Simulation summary

1. CuHgSeCl (Pbam): r²SCAN average self-force constant of Cu 70 N/m, average self-force constant of Hg 99 N/m, average self-force constant of Se 152 N/m, average self-force constant of Cl 50 N/m
2. AgBi4F13 (I-4): r²SCAN average self-force constant of Ag 50 N/m, average self-force constant of Bi 195 N/m, average self-force constant of F 83 N/m
3. ZrSeS (P21/m): r2SCAN+rVV10 average self-force constant of Zr 161 N/m, average self-force constant of Se 116 N/m, average self-force constant of S 125 N/m
4. InSn2Se4 (I-42d): r2SCAN+rVV10 average self-force constant of In 111 N/m, average self-force constant of Sn 72 N/m, average self-force constant of Se 73 N/m